Q: What does HSE06 at r2SCAN's lattice give for a Mg–Mg defect pair (MgSi–MgSi) in 4H-silicon carbide (4H, q = -1, point group C1 (approximately Cs)) (remark: the ground state's spin is unsure)?
A: The average Mg–C bond length over 4 bonds to the defect Mg is 2.091 Å.